Calculated properties

HgCu2Ba3O6 (space group P4/mmm) by r2SCAN -> absolute local spin moment on Cu including SOC 0.47 μB
InZn6Cu6 (space group Immm) by r2SCAN -> optical dielectric constant (real part, 633 nm) -31, imaginary dielectric function ε2(633 nm) 27